Formula  Case  Theory  Remark  Thermodynamic threshold (T = 0 K) [eV]
gas-phase dissociative ionization e⁻ + AlH2(OSiMe3) → AlH(OSiMe3) + H⁺ + 2 e⁻  -  B2GP-PLYP-D3(BJ)//ωB97X-D3(BJ)  not checked against measurements  17.07
the gas-phase dissociative electron attachment e⁻ + Hdmap → dmap + H⁻  parent molecule: 1-dimethylamino-2-propanol, dmap: 1-dimethylamino-2-propoxyl radical  CCSD(T)//ωB97X-D3(BJ)  not checked against measurements  3.81
gas-phase dissociative ionization e⁻ + Hnacnac → nacnac⁺ (rearranged) + H + 2 e⁻  parent molecule: N,N'-dimethyl-2,4-pentanediimine (enamine), nacnac: the neutral radical of the N,N'-dimethyl-2,4-pentanediiminato ligand  r²SCAN-D4//ωB97X-D3(BJ)  -  8.29
the gas-phase dissociative electron attachment e⁻ + SiHFI2 → SiHFI + I⁻  -  r²SCAN-D4//ωB97X-D3(BJ)  not checked against measurements  0.06
reaction CF2ClCF2Cl(g) + e⁻ → CF2ClCF2(g) + Cl⁻(g)  parent molecule: 1,2-dichlorotetrafluoroethane  r²SCAN-D4//ωB97X-D3(BJ)  not checked against measurements  -0.14
polar dissociation of an isolated WSCl3 molecule to WCl3⁺ and S⁻ by electron impact  -  PBE0-D3(BJ)//ωB97X-D3(BJ)  not checked against measurements; a ground state's spin is unsure  11.06
gas-phase ion-pair formation e⁻ + GeH3(NHtBu) → GeH3⁻ + NHtBu⁺ (rearranged) + e⁻  -  ωB97M-V//ωB97X-D3(BJ)  not checked against measurements  6.56
the gas-phase dissociative electron attachment e⁻ + RuO4 → RuO3 + O⁻  -  r²SCAN-D4//ωB97X-D3(BJ)  not checked against measurements  3.09
dissociative electron attachment to gas-phase MgF(OH) producing MgF⁻ and OH  -  CCSD(T)//ωB97X-D3(BJ)  not checked against measurements  3.33
the gas-phase dissociative ionization e⁻ + SbOCl → SbCl + O⁺ + 2 e⁻  -  r²SCAN-D4//ωB97X-D3(BJ)  not checked against measurements  18.21
reaction SeH(NCO)(g) + e⁻ → Se(NCO)(g) + H⁻(g)  -  PBE0-D3(BJ)//ωB97X-D3(BJ)  not checked against measurements  2.32
the gas-phase ion-pair formation e⁻ + Si(NMe2)(OMe) → Si(OMe)⁺ + NMe2⁻ + e⁻  -  CCSD(T)//ωB97X-D3(BJ)  not checked against measurements  9.71
gas-phase dissociative electron attachment e⁻ + Si(SiMe3)F3 → Si(SiMe3)F2⁻ + F  -  PBE0-D3(BJ)//ωB97X-D3(BJ)  not checked against measurements  5.16
gas-phase dissociative electron attachment e⁻ + SnMe(NH2) → Sn(NH2)⁻ + CH3  -  r²SCAN-D4//ωB97X-D3(BJ)  not checked against measurements  1.58
the gas-phase dissociative ionization e⁻ + Co(SiH3)(CO)2 → Co(SiH3)(CO)⁺ + CO + 2 e⁻  -  CCSD(T)//ωB97X-D3(BJ)  not checked against measurements; a ground state's spin is unsure  8.40
polar dissociation of an isolated WO2Cl2 molecule to WOCl2⁺ and O⁻ by electron impact  -  ωB97M-V//ωB97X-D3(BJ)  not checked against measurements  14.17
H atom elimination from ZnHCl upon gas-phase electron capture to leave the ZnCl⁻ anion  -  PBE0-D3(BJ)//ωB97X-D3(BJ)  not checked against measurements  1.19
gas-phase ion-pair formation e⁻ + SiH2(OMe) → SiH(OMe)⁺ + H⁻ + e⁻  -  CCSD(T)//ωB97X-D3(BJ)  not checked against measurements  10.03
gas-phase dissociative ionization e⁻ + ZnMe(CF3) → ZnMe⁺ + CF3 + 2 e⁻  -  PBE0-D3(BJ)//ωB97X-D3(BJ)  not checked against measurements  10.33
the gas-phase dissociative ionization e⁻ + LaH(vinyl)2 → La(vinyl)2⁺ + H + 2 e⁻  -  B2GP-PLYP-D3(BJ)//ωB97X-D3(BJ)  not checked against measurements  7.66
polar dissociation of an isolated RhCl(PF3) molecule to Rh(PF3)⁺ and Cl⁻ by electron impact  -  B2GP-PLYP-D3(BJ)//ωB97X-D3(BJ)  not checked against measurements; a ground state's spin is unsure  7.44
gas-phase dissociative electron attachment e⁻ + MoCp(CO)3 → MoCp(CO)2⁻ + CO  -  r²SCAN-D4//ωB97X-D3(BJ)  not checked against measurements  0.65
the gas-phase dissociative electron attachment e⁻ + RuCp(SiH3)(CO)2 → Ru(SiH3)(CO)2⁻ + Cp  -  PBE0-D3(BJ)//ωB97X-D3(BJ)  not checked against measurements  2.52
gas-phase dissociative electron attachment e⁻ + GeMe(NMe2) → GeMe + NMe2⁻  -  CCSD(T)//ωB97X-D3(BJ)  not checked against measurements  2.88
gas-phase dissociative electron attachment e⁻ + SnMe(NH2)2 → Sn(NH2)2⁻ + CH3  -  ωB97M-V//ωB97X-D3(BJ)  not checked against measurements  0.79
the gas-phase dissociative electron attachment e⁻ + Rh(Me-amd)(CO)2 → Rh(CO)2 + Me-amd⁻  Me-amd: N,N'-dimethylacetamidinato  PBE0-D3(BJ)//ωB97X-D3(BJ)  not checked against measurements  2.17
the gas-phase dissociative electron attachment e⁻ + IrOCl2 → IrCl2⁻ + O  -  B2GP-PLYP-D3(BJ)//ωB97X-D3(BJ)  not checked against measurements  1.52
gas-phase dissociative ionization e⁻ + OiPr → iPr + O⁺ + 2 e⁻  parent molecule: isopropoxyl radical  PBE0-D3(BJ)//ωB97X-D3(BJ)  not checked against measurements  17.72
gas-phase ion-pair formation e⁻ + ZrCl2(NMe2)2 → ZrCl2(NMe2)⁺ + NMe2⁻ + e⁻  -  r²SCAN-D4//ωB97X-D3(BJ)  not checked against measurements  9.97
the gas-phase ion-pair formation e⁻ + CH2FCH2 → CH2F⁺ + CH2⁻ + e⁻  parent molecule: 2-fluoroethyl radical  ωB97M-V//ωB97X-D3(BJ)  not checked against measurements  12.60
gas-phase ion-pair formation e⁻ + Zn(OiPr) → Zn⁺ + OiPr⁻ + e⁻  -  PBE0-D3(BJ)//ωB97X-D3(BJ)  not checked against measurements  8.88
gas-phase ion-pair formation e⁻ + NsBu2 → CH3CH2CH(CH3)N⁺ (rearranged) + CH3CHCH2CH3⁻ + e⁻  parent molecule: di-sec-butylaminyl radical  ωB97M-V//ωB97X-D3(BJ)  not checked against measurements  9.53